Relaxed structures from a DFT study of these cases:
- MoO2Cl2 adsorbed on a full inhibitor layer of phenylphosphonic acid (bound by PhPO3H2 → PC6H6O3* + ½ H2; 2.0 per nm²) on bare Mo(110)
- the reaction MoO2Cl2 → MoO2Cl* + Cl* at a full inhibitor layer of phenylphosphonic acid (bound by PhPO3H2 → PC6H6O3* + ½ H2; 2.0 per nm²) on bare Mo(110)
- the reaction MoO2Cl2 → MoO2Cl* + Cl* at a full inhibitor layer of phenylphosphonic acid (bound by PhPO3H2 → PC6H6O3* + ½ H2; 2.0 per nm²), less one molecule per cell, on bare Mo(110)

They can include metastable forms and reference structures, such as a clean host or a free molecule. Learned potentials proposed many of the starting structures, and made any amorphous part.

A slab (C18Cl2H18Mo89O11P3), relaxed in r2SCAN+rVV10 with the first 44 atoms held:
141
Lattice="12.9631 0 0 -6.1003 11.8623 0 0 0 25" pbc="T T F"
Mo 6.482 0 6
Mo 9.15 0.539 6
Mo 11.819 1.078 6
Mo 1.525 1.618 6
Mo 4.194 2.157 6
Mo 6.863 2.696 6
Mo 9.532 3.235 6
Mo -0.762 3.774 6
Mo 1.906 4.314 6
Mo 4.575 4.853 6
Mo 7.244 5.392 6
Mo -3.05 5.931 6
Mo -0.381 6.47 6
Mo 2.288 7.01 6
Mo 4.957 7.549 6
Mo 7.625 8.088 6
Mo -2.669 8.627 6
Mo 0 9.166 6
Mo 2.669 9.706 6
Mo 5.338 10.245 6
Mo -4.957 10.784 6
Mo -2.288 11.323 6
Mo 0 0 8.223
Mo 2.669 0.539 8.223
Mo 5.338 1.078 8.223
Mo 8.007 1.618 8.223
Mo 10.676 2.157 8.223
Mo 0.381 2.696 8.223
Mo 3.05 3.235 8.223
Mo 5.719 3.774 8.223
Mo 8.388 4.314 8.223
Mo -1.906 4.853 8.223
Mo 0.763 5.392 8.223
Mo 3.431 5.931 8.223
Mo 6.1 6.47 8.223
Mo 8.769 7.01 8.223
Mo -1.525 7.549 8.223
Mo 1.144 8.088 8.223
Mo 3.813 8.627 8.223
Mo 6.482 9.166 8.223
Mo -3.813 9.706 8.223
Mo -1.144 10.245 8.223
Mo 1.525 10.784 8.223
Mo 4.194 11.323 8.223
Mo 11.817 1.073 10.45
Mo 1.514 1.608 10.407
Mo 6.854 2.693 10.415
Mo -0.772 3.768 10.413
Mo 4.574 4.858 10.415
Mo -3.049 5.941 10.435
Mo 2.297 7.02 10.434
Mo 0.018 9.158 10.414
Mo 5.356 10.263 10.447
Mo 6.485 0.009 10.454
Mo 9.152 0.547 10.468
Mo 4.186 2.139 10.463
Mo 9.503 3.25 10.455
Mo 1.904 4.311 10.465
Mo 7.255 5.394 10.47
Mo -0.363 6.464 10.46
Mo 4.968 7.575 10.484
Mo 7.615 8.076 10.498
Mo -2.676 8.611 10.455
Mo 2.698 9.703 10.468
Mo -4.975 10.76 10.503
Mo -2.296 11.318 10.452
Mo 2.99 3.21 12.534
Mo 8.367 4.301 12.546
Mo 3.907 8.632 12.55
Mo 0.06 0.062 12.587
Mo 2.667 0.557 12.638
Mo 5.323 1.126 12.607
Mo 10.626 2.174 12.623
Mo 5.686 3.733 12.621
Mo -1.892 4.855 12.645
Mo 0.773 5.396 12.556
Mo -1.527 7.533 12.623
Mo -3.811 9.707 12.612
Mo -1.115 10.2 12.592
Mo 1.556 10.768 12.6
Mo 7.927 1.598 12.687
Mo 0.342 2.708 12.672
Mo 3.457 5.895 12.688
Mo 6.094 6.438 12.667
Mo 8.815 7.052 12.71
Mo 1.171 8.06 12.693
Mo 4.115 11.331 12.701
Mo 6.52 9.209 12.931
O 6.654 10.818 14.255
O 4.032 0.797 14.464
C 4.002 4.149 14.594
C -0.337 4.403 14.63
C 10.255 3.712 14.678
C 6.397 4.689 14.733
C -1.372 8.765 14.706
C 1.377 9.617 14.743
C 0.314 10.605 14.664
O 3.887 11.583 14.747
O 8.105 1.528 14.806
C -0.903 2.009 14.771
C 10.64 2.307 14.785
C 0.085 3.03 14.848
C 5.37 3.704 14.808
C -1.735 4.755 14.825
C 6.075 6.111 14.831
C 4.671 6.514 14.827
O 8.673 6.836 14.814
C -0.294 7.804 14.78
C -1.067 10.179 14.783
O -3.686 10.728 14.767
H 3.235 3.401 14.852
H 0.404 5.156 14.926
C 3.635 5.531 14.868
C 1.07 8.229 14.915
H 9.245 3.955 15.002
H 0.547 11.606 15.017
H 12.335 1.024 15.112
H 7.379 4.393 15.092
H -2.347 8.452 15.071
O 6.828 8.608 15.051
H 2.345 9.952 15.102
H -0.535 6.84 15.198
H 4.455 7.511 15.206
P -2.312 11.314 15.204
P 9.489 1.071 15.282
H 5.569 2.746 15.27
H -2.047 5.668 15.315
H 1.009 2.814 15.368
H 2.717 5.741 15.402
P 7.307 7.183 15.417
H 1.774 7.601 15.443
Mo 7.435 10.459 16.082
O -2.265 11.567 16.741
O 9.386 0.917 16.848
O 7.383 7.034 16.978
O -4.569 9.449 17.044
H 3.02 0.15 17.084
Cl 1.047 0.712 17.058
H 10.052 0.282 17.186
Cl 5.387 10.366 17.233
H 7.855 7.797 17.378

A slab (C18Cl2H18Mo89O11P3, net moment 1 μB), relaxed in r2SCAN+rVV10 with the first 44 atoms held:
141
Lattice="12.9631 0 0 -6.1003 11.8623 0 0 0 25" pbc="T T F"
Mo 6.482 0 6
Mo 9.15 0.539 6
Mo 11.819 1.078 6
Mo 1.525 1.618 6
Mo 4.194 2.157 6
Mo 6.863 2.696 6
Mo 9.532 3.235 6
Mo -0.762 3.774 6
Mo 1.906 4.314 6
Mo 4.575 4.853 6
Mo 7.244 5.392 6
Mo -3.05 5.931 6
Mo -0.381 6.47 6
Mo 2.288 7.01 6
Mo 4.957 7.549 6
Mo 7.625 8.088 6
Mo -2.669 8.627 6
Mo 0 9.166 6
Mo 2.669 9.706 6
Mo 5.338 10.245 6
Mo -4.957 10.784 6
Mo -2.288 11.323 6
Mo 0 0 8.223
Mo 2.669 0.539 8.223
Mo 5.338 1.078 8.223
Mo 8.007 1.618 8.223
Mo 10.676 2.157 8.223
Mo 0.381 2.696 8.223
Mo 3.05 3.235 8.223
Mo 5.719 3.774 8.223
Mo 8.388 4.314 8.223
Mo -1.906 4.853 8.223
Mo 0.763 5.392 8.223
Mo 3.431 5.931 8.223
Mo 6.1 6.47 8.223
Mo 8.769 7.01 8.223
Mo -1.525 7.549 8.223
Mo 1.144 8.088 8.223
Mo 3.813 8.627 8.223
Mo 6.482 9.166 8.223
Mo -3.813 9.706 8.223
Mo -1.144 10.245 8.223
Mo 1.525 10.784 8.223
Mo 4.194 11.323 8.223
Mo 11.816 1.073 10.449
Mo 1.512 1.607 10.409
Mo 6.854 2.693 10.417
Mo -0.773 3.768 10.414
Mo 4.576 4.86 10.417
Mo -3.05 5.941 10.436
Mo 2.296 7.017 10.433
Mo 0.018 9.157 10.412
Mo 5.357 10.262 10.447
Mo 6.485 0.009 10.454
Mo 9.152 0.548 10.468
Mo 4.187 2.14 10.464
Mo 9.503 3.25 10.456
Mo 1.904 4.31 10.465
Mo 7.256 5.394 10.472
Mo -0.363 6.463 10.46
Mo 4.968 7.576 10.484
Mo 7.615 8.079 10.504
Mo -2.676 8.612 10.457
Mo 2.699 9.703 10.468
Mo -4.973 10.763 10.502
Mo -2.295 11.318 10.452
Mo 2.993 3.209 12.533
Mo 8.368 4.299 12.549
Mo 3.905 8.644 12.548
Mo 0.054 0.055 12.583
Mo 2.673 0.557 12.636
Mo 5.322 1.123 12.609
Mo 10.626 2.17 12.625
Mo 5.687 3.734 12.626
Mo -1.893 4.854 12.646
Mo 0.772 5.394 12.555
Mo -1.526 7.533 12.622
Mo -3.814 9.71 12.612
Mo -1.113 10.2 12.593
Mo 1.552 10.77 12.599
Mo 7.929 1.596 12.691
Mo 0.341 2.707 12.672
Mo 3.46 5.899 12.684
Mo 6.102 6.449 12.666
Mo 8.82 7.049 12.714
Mo 1.174 8.06 12.691
Mo 4.114 11.328 12.703
Mo 6.515 9.213 12.909
O 6.695 10.831 14.296
O 4.021 0.786 14.48
C 4.01 4.139 14.591
C -0.333 4.402 14.629
C 10.257 3.714 14.686
C 6.404 4.68 14.735
C -1.363 8.756 14.705
C 1.384 9.613 14.746
C 0.321 10.6 14.667
O 8.108 1.518 14.812
C -0.902 2.008 14.764
C 10.641 2.309 14.786
C 0.088 3.029 14.848
H 3.243 3.39 14.845
C 5.376 3.696 14.813
C -1.731 4.755 14.828
C 6.081 6.103 14.831
C 4.675 6.505 14.826
O 8.675 6.848 14.824
C -0.284 7.797 14.775
C -1.059 10.17 14.784
O -3.682 10.699 14.789
O 3.906 11.581 14.759
H 0.408 5.154 14.926
C 3.64 5.521 14.864
C 1.079 8.224 14.912
H 9.248 3.958 15.01
H 0.553 11.602 15.019
H 12.334 1.022 15.099
H 7.385 4.384 15.097
H -2.337 8.443 15.073
O 6.808 8.598 15.074
H 2.353 9.949 15.102
H -0.524 6.833 15.192
H 4.457 7.501 15.208
P -2.307 11.297 15.209
P 9.496 1.069 15.282
H 5.575 2.735 15.271
H -2.04 5.671 15.315
H 1.01 2.815 15.372
H 2.722 5.729 15.399
P 7.306 7.173 15.428
H 1.783 7.594 15.438
Mo 7.417 10.427 16.072
O -2.245 11.539 16.752
O 9.39 0.917 16.853
Cl 1.033 0.672 17.035
O 7.384 7.018 16.99
O -4.541 9.428 17.022
H 3.052 0.121 17.107
H 10.047 0.28 17.191
Cl 5.415 10.301 17.266
H 7.88 7.766 17.387

A slab (C18Cl2H18Mo89O11P3), relaxed in r2SCAN+rVV10 with the first 44 atoms held:
141
Lattice="12.9631 0 0 -6.1003 11.8623 0 0 0 25" pbc="T T F"
Mo 6.482 0 6
Mo 9.15 0.539 6
Mo 11.819 1.078 6
Mo 1.525 1.618 6
Mo 4.194 2.157 6
Mo 6.863 2.696 6
Mo 9.532 3.235 6
Mo -0.762 3.774 6
Mo 1.906 4.314 6
Mo 4.575 4.853 6
Mo 7.244 5.392 6
Mo -3.05 5.931 6
Mo -0.381 6.47 6
Mo 2.288 7.01 6
Mo 4.957 7.549 6
Mo 7.625 8.088 6
Mo -2.669 8.627 6
Mo 0 9.166 6
Mo 2.669 9.706 6
Mo 5.338 10.245 6
Mo -4.957 10.784 6
Mo -2.288 11.323 6
Mo 0 0 8.223
Mo 2.669 0.539 8.223
Mo 5.338 1.078 8.223
Mo 8.007 1.618 8.223
Mo 10.676 2.157 8.223
Mo 0.381 2.696 8.223
Mo 3.05 3.235 8.223
Mo 5.719 3.774 8.223
Mo 8.388 4.314 8.223
Mo -1.906 4.853 8.223
Mo 0.763 5.392 8.223
Mo 3.431 5.931 8.223
Mo 6.1 6.47 8.223
Mo 8.769 7.01 8.223
Mo -1.525 7.549 8.223
Mo 1.144 8.088 8.223
Mo 3.813 8.627 8.223
Mo 6.482 9.166 8.223
Mo -3.813 9.706 8.223
Mo -1.144 10.245 8.223
Mo 1.525 10.784 8.223
Mo 4.194 11.323 8.223
Mo 6.503 0.01 10.441
Mo 1.529 1.626 10.42
Mo 6.843 2.69 10.426
Mo -0.784 3.753 10.429
Mo 4.573 4.856 10.42
Mo -3.056 5.942 10.428
Mo 2.288 7.003 10.439
Mo -2.661 8.616 10.438
Mo 0.027 9.154 10.417
Mo 5.353 10.257 10.45
Mo -2.258 11.308 10.444
Mo 9.145 0.543 10.47
Mo 11.813 1.07 10.455
Mo 4.193 2.147 10.456
Mo 9.499 3.247 10.46
Mo 1.89 4.297 10.49
Mo 7.247 5.402 10.455
Mo -0.372 6.451 10.468
Mo 4.945 7.563 10.473
Mo 7.63 8.077 10.48
Mo 2.706 9.71 10.483
Mo -4.965 10.766 10.484
Mo 8.362 4.311 12.537
Mo 3.809 8.582 12.537
Mo 0.002 0.047 12.552
Mo 2.683 0.525 12.566
Mo 10.609 2.139 12.643
Mo 3.05 3.271 12.588
Mo 5.686 3.755 12.622
Mo -1.927 4.886 12.641
Mo 0.721 5.398 12.583
Mo -1.568 7.56 12.606
Mo -1.044 10.212 12.587
Mo 1.595 10.744 12.602
Mo 5.339 1.106 12.685
Mo 7.899 1.579 12.663
Mo 3.43 5.88 12.712
Mo 6.089 6.448 12.673
Mo 8.794 7.076 12.709
Mo 1.145 8.025 12.688
Mo -3.828 9.735 12.659
Mo 0.271 2.722 12.806
Mo 6.495 9.141 12.782
Mo 4.162 11.364 12.859
O 5.929 10.8 13.963
Cl 2.075 1.965 14.373
O -3.274 11.131 14.383
C 9.976 3.832 14.567
O 4.786 0.884 14.691
C -0.382 7.798 14.73
C -1.361 8.858 14.685
C 0.516 10.492 14.681
O 7.895 1.613 14.778
C 11.81 2.192 14.813
C 10.388 2.433 14.766
H 8.933 4.035 14.814
C 3.941 4.321 14.785
C -0.686 4.63 14.764
C 6.336 4.8 14.768
C -2.082 4.92 14.839
C 4.646 6.668 14.77
O 8.601 6.909 14.798
C 1.481 9.421 14.759
C -0.892 10.205 14.779
Mo -5.184 10.32 14.803
C -0.241 3.279 14.949
C 5.302 3.841 14.852
C 3.608 5.707 14.924
C 6.035 6.217 14.852
C 1.015 8.078 14.907
O 3.666 11.676 14.918
O 6.646 8.662 14.994
H 0.816 11.482 15.013
H 7.309 4.499 15.131
H 0.036 5.373 15.097
H 4.453 7.69 15.091
H -2.357 8.653 15.075
H 2.469 9.661 15.136
H 12.131 1.235 15.203
H 3.21 3.66 15.218
H -2.487 5.846 15.223
H -0.734 6.873 15.151
P 9.263 1.201 15.317
H 5.5 2.866 15.276
P -1.957 11.49 15.315
H 2.691 5.961 15.433
P 7.259 7.283 15.423
H 1.626 7.378 15.456
H 0.59 3.145 15.626
O -4.14 9.419 16.232
Cl 0.494 0.094 16.529
H -3.613 10.082 16.723
O -2.334 11.529 16.735
O 9.091 1.203 16.896
O 7.424 7.339 16.978
H 8.022 8.123 17.129
H 9.82 0.763 17.351

A slab (C12Cl2H12Mo89O8P2), relaxed in r2SCAN+rVV10 with the first 44 atoms held:
125
Lattice="12.9631 0 0 -6.1003 11.8623 0 0 0 25" pbc="T T F"
Mo 6.482 0 6
Mo 9.15 0.539 6
Mo 11.819 1.078 6
Mo 1.525 1.618 6
Mo 4.194 2.157 6
Mo 6.863 2.696 6
Mo 9.532 3.235 6
Mo -0.762 3.774 6
Mo 1.906 4.314 6
Mo 4.575 4.853 6
Mo 7.244 5.392 6
Mo -3.05 5.931 6
Mo -0.381 6.47 6
Mo 2.288 7.01 6
Mo 4.957 7.549 6
Mo 7.625 8.088 6
Mo -2.669 8.627 6
Mo 0 9.166 6
Mo 2.669 9.706 6
Mo 5.338 10.245 6
Mo -4.957 10.784 6
Mo -2.288 11.323 6
Mo 0 0 8.223
Mo 2.669 0.539 8.223
Mo 5.338 1.078 8.223
Mo 8.007 1.618 8.223
Mo 10.676 2.157 8.223
Mo 0.381 2.696 8.223
Mo 3.05 3.235 8.223
Mo 5.719 3.774 8.223
Mo 8.388 4.314 8.223
Mo -1.906 4.853 8.223
Mo 0.763 5.392 8.223
Mo 3.431 5.931 8.223
Mo 6.1 6.47 8.223
Mo 8.769 7.01 8.223
Mo -1.525 7.549 8.223
Mo 1.144 8.088 8.223
Mo 3.813 8.627 8.223
Mo 6.482 9.166 8.223
Mo -3.813 9.706 8.223
Mo -1.144 10.245 8.223
Mo 1.525 10.784 8.223
Mo 4.194 11.323 8.223
Mo 9.133 0.544 10.45
Mo 1.535 1.583 10.415
Mo 6.867 2.69 10.426
Mo 4.585 4.863 10.418
Mo -3.035 5.943 10.434
Mo 2.281 7.011 10.448
Mo 0.007 9.153 10.424
Mo 5.331 10.256 10.428
Mo 11.819 1.078 10.479
Mo 4.206 2.158 10.473
Mo 9.536 3.242 10.46
Mo -0.771 3.789 10.473
Mo 1.918 4.312 10.476
Mo 7.274 5.391 10.456
Mo -0.368 6.462 10.482
Mo 4.952 7.569 10.466
Mo 7.617 8.078 10.472
Mo -2.678 8.62 10.462
Mo 2.666 9.695 10.465
Mo -4.966 10.759 10.473
Mo -2.291 11.321 10.47
Mo 0.368 11.86 10.453
Mo 8.396 4.308 12.544
Mo 12.882 0.02 12.629
Mo 2.675 0.572 12.628
Mo 5.346 1.135 12.626
Mo 7.978 1.607 12.565
Mo 0.405 2.719 12.6
Mo 3.049 3.223 12.558
Mo 6.135 6.48 12.637
Mo -1.539 7.526 12.62
Mo 3.872 8.642 12.562
Mo -3.883 9.747 12.591
Mo -1.12 10.223 12.609
Mo 4.106 11.291 12.579
Mo 10.607 2.09 12.655
Mo 5.718 3.783 12.673
Mo -1.936 4.852 12.664
Mo 0.838 5.427 12.706
Mo 3.462 5.919 12.686
Mo 8.804 7.076 12.701
Mo 1.135 8.088 12.714
Mo 6.478 9.234 12.748
Mo 1.542 10.774 12.656
O -0.79 1.538 13.899
O 4.151 0.935 14.514
O -3.715 10.991 14.466
C 4.127 4.289 14.649
C 6.495 4.994 14.711
C -1.475 8.841 14.688
C 0.253 10.634 14.728
Mo 0.026 3.589 14.785
C 5.524 3.945 14.849
O 0.754 5.209 14.814
C 6.094 6.404 14.804
C 4.659 6.703 14.753
O 8.63 7.253 14.802
C -0.42 7.851 14.77
O 6.713 9.017 14.814
C 1.289 9.628 14.819
C -1.146 10.248 14.814
C 3.691 5.659 14.86
C 0.952 8.238 14.936
H 3.411 3.517 14.958
H 7.518 4.772 15.025
H -2.465 8.531 15.011
Cl -2.212 4.383 15.124
H -0.684 6.863 15.128
H 4.37 7.701 15.088
P -2.38 11.438 15.112
H 0.5 11.635 15.068
H 2.255 9.938 15.201
H 5.788 3.018 15.341
H 2.741 5.835 15.345
P 7.227 7.647 15.282
H 1.622 7.562 15.45
Cl 1.257 2.277 16.303
O -2.625 11.632 16.658
H 2.815 0.467 16.827
O 7.259 7.702 16.874
H 7.581 8.544 17.218

A slab (C12Cl2H12Mo89O8P2), relaxed in r2SCAN+rVV10 with the first 44 atoms held:
125
Lattice="12.9631 0 0 -6.1003 11.8623 0 0 0 25" pbc="T T F"
Mo 6.482 0 6
Mo 9.15 0.539 6
Mo 11.819 1.078 6
Mo 1.525 1.618 6
Mo 4.194 2.157 6
Mo 6.863 2.696 6
Mo 9.532 3.235 6
Mo -0.762 3.774 6
Mo 1.906 4.314 6
Mo 4.575 4.853 6
Mo 7.244 5.392 6
Mo -3.05 5.931 6
Mo -0.381 6.47 6
Mo 2.288 7.01 6
Mo 4.957 7.549 6
Mo 7.625 8.088 6
Mo -2.669 8.627 6
Mo 0 9.166 6
Mo 2.669 9.706 6
Mo 5.338 10.245 6
Mo -4.957 10.784 6
Mo -2.288 11.323 6
Mo 0 0 8.223
Mo 2.669 0.539 8.223
Mo 5.338 1.078 8.223
Mo 8.007 1.618 8.223
Mo 10.676 2.157 8.223
Mo 0.381 2.696 8.223
Mo 3.05 3.235 8.223
Mo 5.719 3.774 8.223
Mo 8.388 4.314 8.223
Mo -1.906 4.853 8.223
Mo 0.763 5.392 8.223
Mo 3.431 5.931 8.223
Mo 6.1 6.47 8.223
Mo 8.769 7.01 8.223
Mo -1.525 7.549 8.223
Mo 1.144 8.088 8.223
Mo 3.813 8.627 8.223
Mo 6.482 9.166 8.223
Mo -3.813 9.706 8.223
Mo -1.144 10.245 8.223
Mo 1.525 10.784 8.223
Mo 4.194 11.323 8.223
Mo 9.135 0.532 10.447
Mo 6.858 2.691 10.43
Mo 9.478 3.293 10.391
Mo -0.771 3.767 10.439
Mo 4.582 4.862 10.418
Mo -3.029 5.948 10.437
Mo 2.285 7.014 10.436
Mo 0.01 9.157 10.414
Mo 5.343 10.255 10.43
Mo 6.486 0.011 10.461
Mo 11.831 1.045 10.455
Mo 1.517 1.611 10.466
Mo 4.202 2.152 10.479
Mo 1.899 4.309 10.474
Mo 7.251 5.414 10.463
Mo -0.372 6.447 10.479
Mo 4.945 7.582 10.46
Mo 7.624 8.082 10.475
Mo -2.673 8.611 10.474
Mo 2.684 9.706 10.473
Mo -4.949 10.767 10.487
Mo -2.29 11.325 10.477
Mo 10.58 2.227 12.419
Mo 8.4 4.383 12.511
Mo 12.937 0.046 12.603
Mo 5.373 1.144 12.637
Mo 3.011 3.207 12.567
Mo 0.742 5.307 12.563
Mo 6.106 6.504 12.647
Mo -1.512 7.492 12.625
Mo 3.873 8.628 12.554
Mo -3.868 9.737 12.603
Mo -1.086 10.193 12.604
Mo 1.573 10.783 12.628
Mo 2.742 0.517 12.661
Mo 7.932 1.623 12.695
Mo 0.426 2.663 12.715
Mo 5.702 3.802 12.655
Mo -1.879 4.831 12.739
Mo 3.45 5.908 12.663
Mo 8.798 7.076 12.742
Mo 1.176 8.063 12.689
Mo 6.491 9.227 12.722
Mo 4.156 11.296 12.77
O 0.013 1.517 14.379
O -3.657 10.928 14.52
O 4.203 0.872 14.553
Mo 11.072 1.569 14.592
C 4.109 4.261 14.617
C 6.464 5.003 14.718
C 4.603 6.685 14.741
C -1.377 8.759 14.692
C 0.325 10.589 14.702
O 4.397 11.667 14.691
C 5.509 3.937 14.835
C 3.642 5.622 14.837
C 6.043 6.406 14.812
O 8.578 7.27 14.822
C -0.302 7.782 14.759
O 6.655 9.033 14.805
C 1.379 9.598 14.779
C -1.064 10.173 14.807
H 3.395 3.473 14.902
C 1.067 8.202 14.911
H 7.487 4.788 15.035
H -2.357 8.442 15.04
Cl 8.473 2.001 15.102
H -0.554 6.797 15.142
H 4.298 7.677 15.083
P -2.299 11.354 15.123
H 0.565 11.588 15.055
Cl -1.889 4.083 15.191
H 2.344 9.929 15.15
H 5.791 3.012 15.321
P 7.166 7.667 15.283
H 2.707 5.777 15.36
H 1.756 7.563 15.444
O -2.486 11.5 16.692
H 2.933 0.278 16.934
O 7.193 7.743 16.877
H 7.385 8.631 17.199

A slab (C12Cl2H12Mo89O8P2), relaxed in r2SCAN+rVV10 with the first 44 atoms held:
125
Lattice="12.9631 0 0 -6.1003 11.8623 0 0 0 25" pbc="T T F"
Mo 6.482 0 6
Mo 9.15 0.539 6
Mo 11.819 1.078 6
Mo 1.525 1.618 6
Mo 4.194 2.157 6
Mo 6.863 2.696 6
Mo 9.532 3.235 6
Mo -0.762 3.774 6
Mo 1.906 4.314 6
Mo 4.575 4.853 6
Mo 7.244 5.392 6
Mo -3.05 5.931 6
Mo -0.381 6.47 6
Mo 2.288 7.01 6
Mo 4.957 7.549 6
Mo 7.625 8.088 6
Mo -2.669 8.627 6
Mo 0 9.166 6
Mo 2.669 9.706 6
Mo 5.338 10.245 6
Mo -4.957 10.784 6
Mo -2.288 11.323 6
Mo 0 0 8.223
Mo 2.669 0.539 8.223
Mo 5.338 1.078 8.223
Mo 8.007 1.618 8.223
Mo 10.676 2.157 8.223
Mo 0.381 2.696 8.223
Mo 3.05 3.235 8.223
Mo 5.719 3.774 8.223
Mo 8.388 4.314 8.223
Mo -1.906 4.853 8.223
Mo 0.763 5.392 8.223
Mo 3.431 5.931 8.223
Mo 6.1 6.47 8.223
Mo 8.769 7.01 8.223
Mo -1.525 7.549 8.223
Mo 1.144 8.088 8.223
Mo 3.813 8.627 8.223
Mo 6.482 9.166 8.223
Mo -3.813 9.706 8.223
Mo -1.144 10.245 8.223
Mo 1.525 10.784 8.223
Mo 4.194 11.323 8.223
Mo 1.524 1.603 10.438
Mo 6.865 2.686 10.433
Mo -0.769 3.779 10.442
Mo 4.581 4.861 10.415
Mo -3.034 5.937 10.443
Mo 2.284 7.013 10.446
Mo 4.943 7.567 10.45
Mo 0.013 9.158 10.422
Mo 5.338 10.266 10.449
Mo 9.148 0.535 10.475
Mo 11.819 1.091 10.474
Mo 4.196 2.151 10.476
Mo 9.521 3.246 10.458
Mo 1.913 4.322 10.467
Mo 7.269 5.39 10.465
Mo -0.357 6.466 10.47
Mo 7.612 8.072 10.469
Mo -2.67 8.611 10.463
Mo 2.671 9.704 10.471
Mo -4.949 10.759 10.454
Mo -2.292 11.323 10.474
Mo 0.376 11.861 10.456
Mo 3.039 3.214 12.546
Mo 8.381 4.361 12.543
Mo -0.016 0.069 12.603
Mo 5.353 1.132 12.634
Mo 7.933 1.602 12.58
Mo 10.546 2.247 12.61
Mo 0.371 2.708 12.65
Mo -1.888 4.855 12.594
Mo 0.796 5.38 12.601
Mo 6.102 6.479 12.646
Mo -1.539 7.539 12.62
Mo 3.878 8.665 12.555
Mo -3.875 9.718 12.569
Mo -1.097 10.214 12.62
Mo 2.694 0.544 12.652
Mo 5.708 3.783 12.672
Mo 3.448 5.911 12.676
Mo 8.812 7.068 12.742
Mo 1.15 8.069 12.711
Mo 6.5 9.156 12.701
Mo 1.557 10.782 12.656
Mo 4.185 11.297 12.687
O 5.566 11.759 14.203
O -3.706 10.901 14.412
O 4.127 0.887 14.509
C 4.091 4.26 14.628
C 6.458 4.982 14.716
C 4.608 6.68 14.743
C -1.453 8.8 14.712
C 0.25 10.614 14.731
Mo -0.41 1.539 14.847
C 5.492 3.925 14.846
Cl -0.052 4.241 14.781
C 3.64 5.626 14.849
C 6.048 6.391 14.81
O 8.584 7.234 14.825
C -0.389 7.818 14.785
O 6.678 9.008 14.786
C 1.298 9.616 14.806
C -1.144 10.215 14.837
H 3.374 3.479 14.921
C 0.984 8.221 14.935
H 7.48 4.766 15.038
H -2.441 8.48 15.032
Cl 10.231 2.301 15.135
H 4.312 7.674 15.086
P -2.41 11.388 15.111
H 0.495 11.616 15.068
H -0.653 6.834 15.157
H 2.265 9.938 15.179
P 7.177 7.646 15.283
H 5.753 3.005 15.354
H 2.706 5.79 15.371
H 1.667 7.576 15.471
O 0.907 1.205 15.902
H 2.473 0.289 16.641
O -2.795 11.62 16.616
O 7.202 7.737 16.874
H 7.397 8.627 17.192
